Computed values

Ir5MoV4 (space group P4/mmm), (101) surface plane, film thickness 5.4 Å
functional: r2SCAN
calculated energy gap: 0.00 eV

Ga4NiRu2La (space group R-3m), (10-10) surface plane, film thickness 3.6 Å
functional: PBEsol
calculated energy gap: 0.00 eV

Rh2Ti2Y (space group I4/mmm)
functional: r2SCAN
calculated energy gap: 0.00 eV

Mo2TaN3 (space group P-31m), (10-10) surface plane, film thickness 8.6 Å
functional: PBEsol
N(E) within ~0.2 eV of EF: 0.524 states/eV per atom

Cd5S2SeTe2 (space group Cm), (010) surface plane, film thickness 8.7 Å
functional: MS1
VBM depth below vacuum: 5.68 eV

SnGa2ZnSr (space group Imm2), (100) surface plane, film thickness 6.7 Å
functional: PBEsol
γ_surf: 0.71 J/m^2

Ti2NiO5 (space group Cmcm)
functional: r2SCAN
hole eff. mass (directional harmonic avg.): 1.552 m_e
maximum spin magnetic moment on a single atom: 1.653 μB

ZrHf3C2Te2 (space group P3m1), N_i^0, 32-site supercell, all Δμ = 0 relative to the elemental phases
functional: r2SCAN
E_form: 1.03 eV

Sr2LaSc3Sn2O12 (space group R3)
functional: r2SCAN
electron effective mass m*: 0.90 m_e

InPdMg3, thin (001)-oriented layer, film thickness ~9 Å, plane indexed on the ordered lattice, Tl replacing the outermost In atoms
functional: TM
remark: doubtful
N(E) within ~0.2 eV of EF: 0.556 states/eV per atom

cubic perovskite strontium metasilicate, Ni_Si, 1 out of 8
functional: r2SCAN
substitution energy E_sub: 6.22 eV

ZrHf3SeTe7 (space group Cm)
functional: HSE06+D3(BJ)
N(E) within ~0.4 eV of EF: 0.133 states/eV per atom

IrTi2O5 (space group C2/m), (001) surface plane, film thickness 9.7 Å
functional: HSE06
calculated energy gap: 1.88 eV

potassium magnesium trichloride (space group P4/mbm), Te_Cl (4-fold site), 1 out of 24
functional: OFR2
net spin magnetic moment per cell: 1 μB
maximum spin magnetic moment on a single atom: 0.425 μB

Al5GaP4As2 (space group P3m1)
functional: PET-OMat-S (machine-learned potential)
bulk modulus: 76 GPa

Cr2Y2CSi2 (space group C2/m), Ge_Si, 1 out of 8
functional: r2SCAN
N(E) within ~0.4 eV of EF: 0.456 states/eV per atom